We ran DFT (PBEsol) on a 2D sheet of HfSn$_{3}$Se$_{6}$S$_{2}$ (strained +0.75% along both in-plane axes) (remark: doubtful: the gap is so narrow that the bands may be inverted) and found that its hole mass (harmonic mean over directions) is 0.450 m_e.

When InAlS$_{3}$ in R3c, rhombohedral (+1% (0001) biaxial strain) is calculated with DFT (PBEsol), the volume is 20 Å³ per atom.

When Ba$_{2}$TiNbO$_{6}$ in P4/mmm, tetragonal is calculated with SevenNet-0 (machine-learned potential), the volume is 14 Å³ per atom.

When cubic RbCdCl3 in Pm-3m is calculated with PET-OMAD-S (machine-learned potential), the lowest optical phonon at the zone centre (negative if imaginary) is 35.53 cm⁻¹.